Within r2SCAN, Na2Hf9N12 (space group C2/m, No. 12) is found to have a rigidity modulus of 79 GPa and a modulus of elasticity of 198 GPa.
LiMgCdAlS4 (space group Pc) was studied in r2SCAN+rVV10, where its rigidity modulus equals 21 GPa and its modulus of elasticity equals 55 GPa.
Within r2SCAN+U, Al3VO6 (space group C2, No. 5) is found to have a rigidity modulus of 95 GPa and a modulus of elasticity of 245 GPa.
HfNi6InGa6 (space group R-3m, No. 166) was studied in r2SCAN+rVV10, where its rigidity modulus equals 60 GPa and its modulus of elasticity equals 158 GPa.
NbMnSi (space group P-62m, No. 189) was studied in r2SCAN, where its rigidity modulus equals 109 GPa and its modulus of elasticity equals 267 GPa.
CuNi3Te8 (space group P-3m1, No. 164) was studied in r2SCAN+rVV10, where its rigidity modulus equals 28 GPa and its modulus of elasticity equals 72 GPa.
Within r2SCAN, Hf2Al4C5 (space group R-3m, No. 166) is found to have a rigidity modulus of 143 GPa and a modulus of elasticity of 346 GPa.
Within r2SCAN, InV2O5 (space group Cmcm, No. 63) is found to have a rigidity modulus of 65 GPa and a modulus of elasticity of 173 GPa.